At the r2SCAN level, Ba2In17 (R-3m) shows an E_form of -0.20 eV per atom.
At the r2SCAN level, Au5Mn (P-62m) shows a mean Bader charge on manganese atoms of 1.09 e and a mean Bader charge on gold atoms of -0.22 e.
At the r²SCAN+rVV10 shifted to the HSE06 gap level, Pu2LiNaBr8 (P2/m) shows a real part of the refractive index at 589 nm with the electric field 38° off the a axis of 1.76, an index of refraction for b-polarized light (589 nm) of 1.83 and a 589 nm refractive index for polarization 41° off the c-axis of 1.84.
At the r2SCAN level, La2Zr2O7 (lanthanum zirconate) (Cmc21) shows a m_e* (DOS) of 2.1 m₀, an effective density of states in the conduction band at room temperature of 7.6e+19 per cm³, an energy offset of the second conduction band from the first of 0.29 eV, a m_h of 6.5 m₀, a hole DOS effective mass of 12 m₀ and a valence-band effective DOS at room temperature of 1e+21 per cm³.